Simulation summary

When GaAlB2P4 in Pm is calculated with PBEsol, the softest optical mode frequency at q = 0 (negative if unstable) is 78.12 1/cm. When WRu2Zn in Fm-3m (at 2.5 GPa) is calculated with HSE06, the softest optical mode frequency at q = 0 (negative if unstable) is 143.1 1/cm.